Computed values

| Formula | Case | Functional | Remark | Number of ruptured substrate bonds in the final configuration |
|---|---|---|---|---|
| amorphous SiO₂ with 1.4 free OH groups per nm² | one impact of a neutral 25 eV Ne atom, incident along the normal, aimed at a point 0.1 Å from the highest Si atom, on a line that passes 1.28 Å from O at the top and 1.96 Å from H 0.1 Å above the top, slab at 0 K | r2SCAN molecular dynamics | not checked against measurements; one trajectory, not a mean; a learned potential made the glass | 0.00 |